First-principles data

C$_{6}$Br$_{4}$F$_{8}$N$_{2}$O$_{6}$ (P-1); rVV10; formation enthalpy: -0.76 eV per atom